Calculations on substitutional V on the W site in amorphous W36Si14N50 (mean over sites) with DFT-r2SCAN (remark: not checked against measurements; a learned potential made the glass; sites were chosen for an easy hop of the host's atom) yield a migration energy for exchange with a neighbouring W vacancy of 0.84 eV. With DFT-r2SCAN, we obtain for substitutional Y on the W site in amorphous W2C (mean over sites) (remark: not checked against measurements; a learned potential made the glass; some hops end in hardly any well; sites were chosen for an easy hop of the host's atom) a migration energy for exchange with a neighbouring W vacancy of 0.29 eV and a Q − Q_self for the vacancy hop, with W as the self-diffusing atom (barrier difference less binding) of -1.42 eV.